First-principles data

beta-Ga2O3 [C2/m], Zn_Ga–Zr_Ga pair, charge 0, on the Ga site with 6 O at 1.94 to 2.07 Å, atom: Zr with 6 O at 1.97 to 2.23 Å, part of the defect | r²SCAN ΔSCF (remark: such values missed their lab check, which had only other elements) | core-level Zr 3d binding-energy shift (relative to Zr on Ga's site at charge +1) -0.57 eV | initial-state part of the Zr 3d shift (relative to Zr on Ga's site at charge +1) -0.57 eV | final-state (screening) part of the Zr 3d shift (relative to Zr on Ga's site at charge +1) 0.00 eV